First-principles data

ordered InSe0.875S0.125 [P3m1], neutral In vacancy defect (Vac_In) (site 2 of 8), 48 atoms per supercell by r²SCAN+D3(BJ) (remark: doubtful) => net spin magnetization integrated over the cell 0.333 Bohr magnetons, maximum local spin moment 0.024 Bohr magnetons
SrPd2Au4 [I4/mmm] by HISS => calculated Eg 0.0 eV
NbS3-I by rVV10 => electronic density of states near the Fermi level (within about 0.4 eV) 0.182 states/eV per atom
chalcopyrite CdGeP2, Re dopant on a Cd site (Re_Cd), 1-in-10 replacement by PET-OMat-S (machine-learned potential) => energy of substitution 1.8 eV
Pd2Cu7Al2Sn [Imm2] by GGA-PBEsol => volume per atom 13 Å3/atom
Ba2AgPd3Zn4 [C222] by r²SCAN => volume per atom 22 Å3/atom
CaAlAsO [P63mc], (11-20) surface, 3.9 Å film by r²SCAN => surface energy γ 0.8 J/m2
ScZrTiAl [P4/nmm], (100) surface, 10.4 Å thick layer by r²SCAN => surface energy γ 1.6 J/m2
La2Y2Sc2O9 [Cm] by HSE => calculated largest gap near EF 5.349 eV, calculated HOMO-LUMO energy gap ΔEHL 5.349 eV
W3MoS6Te2 [P3m1], neutral S vacancy defect (Vac_S) (site 2 of 6), 36 atoms per supercell by HSE06+D3(BJ) => calculated HOMO-LUMO energy gap ΔEHL 0.046 eV
IrNi6Ag [Fmmm] by MACE-MPA-0 (machine-learned potential) => volume per atom 12 Å3/atom
Nb2Co7 [C2/m] by r²SCAN (remark: doubtful) => frequency of the lowest Γ-point optical mode (negative values denote imaginary frequencies) 104.7 cm⁻¹
MgZr2Au3, (101) thin film, ~12 Å slab cut parallel to {301} of the tetragonal parent structure, with Hg occupying the outermost Au sites by HSE => work function Φ 3.8 eV
ScAgZn2 [Fm-3m], neutral Sc vacancy, 32-atom cell, from the pure elements by r²SCAN-L (remark: doubtful: it includes the strain energy of another functional's geometry) => E_f 1.0 eV
AgMnBr3 [C2/m], neutral Ag vacancy, 30-atom cell, from the pure elements by LDA (remark: doubtful: it includes the strain energy of another functional's geometry) => E_f 0.2 eV
Ta2W2S7Se [Cm], freestanding sheet, 1L nanosheet by r²SCAN+D3(BJ) (remark: doubtful) => ionization energy 5.9 eV
Ag3Zn3Al [P63/m] by PET-OMat-S (machine-learned potential) => volume per atom 16 Å3/atom
Zn3S2Te [Imm2], (010) surface, 11.9 Å thick layer by r²SCAN => surface energy γ 0.5 J/m2
kesterite-type Cu2ZnSnSe4, Pt dopant on a Cu site (Pt_Cu) (site 1 of 2), 1-in-10 replacement by HSE => calculated largest gap near EF 0.223 eV, calculated HOMO-LUMO energy gap ΔEHL 0.000 eV; vs experimental value: undoped Cu2ZnSnSe4 (kesterite, I-4): band gap 1.0 eV (approximate value)
Li2Ba2SbBi [P-6m2], (11-20) surface, 4.9 Å thick layer by PET-OMat-S (machine-learned potential) => surface energy γ 0.5 J/m2
Ba8Au2P [C2/m] by mTASK => electronic density of states near the Fermi level (within about 0.4 eV) 0.751 states/eV per atom
MgY2Sc, (110) thin film, approximately 7 Å thick, with Ag on the outermost Mg sites by GGA-PBEsol => work function Φ 3.0 eV
PdPS [Pbcn], freestanding sheet, 1L nanosheet by r²SCAN+D3(BJ) => ionization energy 6.0 eV
ScPdNi4 [F-43m], Zr dopant on a Sc site (Zr_Sc), 1-in-4 replacement by optPBE-vdW => energy of substitution -0.3 eV
Ba2Zr3O8 [C2/m], (110) surface, 11.5 Å thick layer by HSE => surface energy γ 0.8 J/m2
Mo4Pd5Pt3 [C2] by AM05 (remark: doubtful: it includes the strain energy of another functional's geometry) => ΔHf -0.2 eV per atom
In3AlP3As [Cm], neutral F interstitial (F_i), 32 atoms per supercell by LDA => calculated largest gap near EF 0.830 eV, calculated HOMO-LUMO energy gap ΔEHL 0.000 eV
TaCu2Al [P4mm], (110) surface, 9.9 Å thick layer by HISS (remark: doubtful: it includes the strain energy of another functional's geometry) => surface energy γ 2.1 J/m2
Co3Cu4 [I4mm] by MEAM (force field) => C44 79.43 GPa, ν_VRH 0.323, longitudinal sound velocity vl (polycrystalline) 5.336 km s⁻¹, transverse elastic wave velocity in the polycrystal 2.729 km s⁻¹, θD^el 402.2 K
Ca4SnGeTe6 [C2/m] by r²SCAN => calculated Eg 1.2 eV
SbP [P-1], neutral O interstitial (O_i), 36-atom simulation cell, Sb-rich chemical potentials by rVV10 => E_f -1.5 eV
Cd4SSe2Te [I-42m], (100) surface, 15.3 Å film by HSE (remark: doubtful: the cell's symmetry or starting geometry may have kept it from a lower structure) => calculated Eg 1.0 eV